DFT results

[DFT-LDA] Cu2HgSiSe4 in I-4, no. 82: calculated electronic gap between occupied and empty levels = 0.000 eV
[SCAN] ordered Sn0.2Si0.8 in Cm, no. 8, neutral Si-site vacancy (V_Si) (site 5 of 8), 30-atom host supercell: calculated electronic gap between occupied and empty levels = 0.000 eV
[revPBE] Cd2HgS2Se in P3m1, no. 156: calculated electronic gap between occupied and empty levels = 0.089 eV
[HSEsol] CdZn5O6 in P3m1, no. 156, In substituting for Zn (In_Zn) (site 2 of 5), 20% In doping: calculated electronic gap between occupied and empty levels = 0.000 eV
[GGA-PBEsol] MnNiP2S6 in C2, neutral S vacancy (site 2 of 3), 30-atom cell: calculated electronic gap between occupied and empty levels = 0.027 eV
[GGA-PBE] MgCdZn4O6 in R3, no. 146, neutral Cu interstitial defect (Cu_i), 24-atom host supercell: calculated electronic gap between occupied and empty levels = 0.000 eV
[r²SCAN] SrTiO3 in P4/mmm, no. 123, N substituting for O (N_O) (site 2 of 2), +1.5% biaxial strain in the (001) plane, 1/18 doping: calculated electronic gap between occupied and empty levels = 0.898 eV
[GGA-PBEsol] ordered Ga0.6Al0.4P0.4As0.6 in Imm2, no. 44, Fe substituting for Ga (Fe_Ga) (site 2 of 2), 16.7% Fe doping (remark: doubtful: the moment doesn't fit the electron count, so bands are partly filled on this k-mesh): calculated electronic gap between occupied and empty levels = 0.000 eV